Computed values

## monoclinic Ag5 Pt7 in #10
r2SCAN+D3(BJ) results
density of states within about 0.4 eV of the Fermi level: 0.778 states/eV per atom

## tetragonal La4 Pt1 in #87, neutral platinum-site vacancy (VPt), 25-atom cell
r2SCAN+SOC results
density of states within about 0.4 eV of the Fermi level: 1.310 states/eV per atom

## W4PtCuAl10 in Fmmm, Zn substituting for Al (next to 6 Al, 1 Cu, 1 Pt and 4 W), 1 in 20
r2SCAN results
density of states within about 0.4 eV of the Fermi level: 0.347 states/eV per atom

## tetragonal Mo1 Nb7 in #139, substitutional tungsten impurity at the molybdenum site (WMo), 1 in 4
r2SCAN results
density of states within about 0.4 eV of the Fermi level: 1.241 states/eV per atom

## monoclinic Au1 Cu7 Sn8 in #10
rev-vdW-DF2 results
density of states within about 0.4 eV of the Fermi level: 0.335 states/eV per atom

## monoclinic Fe2 Mn1 Ni5 Pt2 in #12, neutral platinum-site vacancy (VPt), 30-atom cell
WC results
density of states within about 0.4 eV of the Fermi level: 0.883 states/eV per atom
spin polarisation near the Fermi level: -44.24 %
net spin moment of the cell: 40.22 μB
largest spin moment on one atom: 3.528 μB

## tetragonal Ca1 Ga2 Mg1 in #123, substitutional aluminum impurity at the gallium site (AlGa), 1 in 16
r2SCAN results
density of states within about 0.4 eV of the Fermi level: 0.300 states/eV per atom

## triclinic Pt1 Se4 Te1 in #2
rVV10 results
density of states within about 0.4 eV of the Fermi level: 0.405 states/eV per atom
shear modulus (Hill average): 15.89 GPa
Young's modulus (Hill average): 42.11 GPa
Poisson's ratio (Hill average): 0.326

## ZnGa5O8 in I-4m2, neutral Ga vacancy (6-fold site), 28-atom cell
SOGGA results
density of states within about 0.4 eV of the Fermi level: 0.335 states/eV per atom

## TiCo2Ga in Fm-3m, Nb substituting for Ti, 1 in 8
r2SCAN results
density of states within about 0.4 eV of the Fermi level: 0.397 states/eV per atom
spin polarisation near the Fermi level: 61.27 %
net spin moment of the cell: 9.096 μB
largest spin moment on one atom: 0.863 μB

## Sc18Ni6PtAu11 in P31m
PBEsol results
density of states within about 0.4 eV of the Fermi level: 0.765 states/eV per atom

## cubic Ag1 Au1 Sn1 in #216
LDA+SOC results
density of states within about 0.4 eV of the Fermi level: 0.386 states/eV per atom

## orthorhombic As2 Co1 Cr1 in #31
r2SCAN results
density of states within about 0.4 eV of the Fermi level: 0.424 states/eV per atom
spin polarisation near the Fermi level: 29.34 %
largest spin moment on one atom: 2.715 μB

## tetragonal Cu1 Pt2 Zn1 in #123, substitutional gallium impurity at the zinc site (GaZn), 1 in 8
HSE06 results
remark: doubtful: the average over energy may be far from the value at the Fermi level itself, and can even change the other way
density of states within about 0.4 eV of the Fermi level: 0.272 states/eV per atom

## orthorhombic Hf1 O1 Zn1 Zr2 in #36
PBEsol results
density of states within about 0.4 eV of the Fermi level: 0.671 states/eV per atom
shear modulus (Hill average): 79.96 GPa
Young's modulus (Hill average): 203.6 GPa
highest zone-centre vibration of the computed cell: 457.6 cm⁻¹
energy of mixing from Zr3ZnO and Hf3ZnO in the Cmcm structure: -1.035 meV/atom
Poisson's ratio (Hill average): 0.273

## Pt2Cu3 in P42/m, neutral Pt vacancy, 40-atom cell
r2SCAN+SOC results
density of states within about 0.4 eV of the Fermi level: 0.577 states/eV per atom

## Sr5InAl8 in R-3m, Ca substituting for Sr (18-fold site), 1 in 20
r2SCAN results
density of states within about 0.4 eV of the Fermi level: 0.416 states/eV per atom

## Ca2In8Sn in Cmmm
LDA results
density of states within about 0.4 eV of the Fermi level: 0.500 states/eV per atom

## trigonal Ga2 La1 Mg1 Ni2 in #164, neutral gallium-site vacancy (VGa), 24-atom cell
r2SCAN results
density of states within about 0.4 eV of the Fermi level: 0.609 states/eV per atom

## rhombohedral Ag6 Au8 Pt1 in #148, neutral platinum on the gold site (PtAu) (next to 5 Ag, 7 Au and 1 Pt), 30-atom cell
r2SCAN+SOC results
density of states within about 0.4 eV of the Fermi level: 0.290 states/eV per atom

## tetragonal Co2 Fe1 Ni4 Pd1 in #115, neutral palladium-site vacancy (VPd), 32-atom cell
r2SCAN+rVV10 results
density of states within about 0.4 eV of the Fermi level: 0.834 states/eV per atom
spin polarisation near the Fermi level: -66.74 %
net spin moment of the cell: 39.63 μB
largest spin moment on one atom: 3.086 μB

## rhombohedral La3 Pt2 in #148, neutral lanthanum-site vacancy (VLa) (10-fold site), 30-atom cell
r2SCAN results
remark: doubtful: a label or description may not fit the structure that was computed
density of states within about 0.4 eV of the Fermi level: 0.858 states/eV per atom

## Zr2Zn3Ga3 in Pmmm, Ge substituting for Ga (next to 2 Ga, 6 Zn and 4 Zr), 1 in 12
PBEsol results
density of states within about 0.4 eV of the Fermi level: 0.262 states/eV per atom

## rhombohedral Cu1 Ge2 In1 O6 in #146
SOGGA results
density of states within about 0.4 eV of the Fermi level: 0.668 states/eV per atom